Simulation summary

With DFT-r2SCAN, we obtain for the (110) tetragonal CoNi2Cu2Al5 surface (P4mm) (6.1 Å film) a net magnetic moment μ of 0.10 μB per atom. With WC, we obtain for the (110) surface of L10 CoNi (P4/mmm) (5.1 Å film) a net magnetic moment μ of 1.26 μB per atom. With DFT-r2SCAN, we obtain for tetragonal MgCeSn2 (I-42m) a net magnetic moment μ of 0.24 μB per atom. With DFT-HSE06, we obtain for the (0001) hexagonal Co3PtNi3 surface (P6_3/m) (4.1 Å film) a net magnetic moment μ of 1.38 μB per atom. With DFT-r2SCAN, we obtain for orthorhombic CrPdAs (Pnma) a net magnetic moment μ of 1.05 μB per atom. Calculations on the (11-20) hexagonal MnNiSn surface (P6_3/mmc) (6.5 Å film) with DFT-HSE06 yield a net magnetic moment μ of 1.55 μB per atom. With DFT-PBEsol, we obtain for the (100) orthorhombic MoCo3 surface (Pmmn) (6.0 Å film) a net magnetic moment μ of 0.51 μB per atom. Calculations on the (100) tetragonal WRhNi6 surface (I4/mmm) (5.5 Å film) with DFT-r2SCAN yield a net magnetic moment μ of 0.30 μB per atom. Calculations on tetragonal NdScGe (I4/mmm) with PBEsol+SOC yield a net magnetic moment μ of 1.31 μB per atom. Calculations on a (100) film of MnCo4Ni4 (about 11 Å thick (on the ordered crystal's own axes)) with DFT-PBEsol yield a net magnetic moment μ of 1.35 μB per atom. With DFT-PBEsol, we obtain for tetragonal Ti3FeCo2 (P4/mmm) a net magnetic moment μ of 0.25 μB per atom. With r²SCAN+rVV10, we obtain for cubic Co6BSn2 (Fm-3m) a net magnetic moment μ of 0.41 μB per atom. With DFT-r2SCAN, we obtain for the (10-11) surface of CoNi4 (R-3m) (6.3 Å film) a net magnetic moment μ of 0.99 μB per atom. With DFT-PBEsol, we obtain for a (100)-oriented film of ZrMnPt2 (about 8 Å thick) a net magnetic moment μ of 0.93 μB per atom. Calculations on the (110) cubic Sc2CoGa surface (Fm-3m) (4.5 Å film) with DFT-HSE06 (remark: not the ground state) yield a net magnetic moment μ of 0.02 μB per atom. Calculations on a (11-20)-oriented film of TiV2C2 (about 7 Å thick (on the ordered crystal's own axes), with Zr for the outermost Ti) with DFT-r2SCAN yield a net magnetic moment μ of 0.18 μB per atom.